DFT results

Within B3LYP-D4/C-PCM with no outer waters, [Nb(C₄H₄O₆)(OH)₃(H₂O)]⁰(aq) (distorted octahedral, singlet, ligand bound by 1 alcohol O and 1 carboxyl O, protonated at alcohol O and carboxyl O; ligand, in any protonation state: L-tartrate) is found to have a bond length from Nb to the ligand's alcohol O of 1.944 Å, a distance from the Nb center to the coordinated carboxyl oxygen of 2.126 Å, a shortest niobium–hydroxide bond length of 1.905 Å, a longest Nb–OH bond length of 1.913 Å and a Nb–O distance to the aqua ligand of 2.321 Å.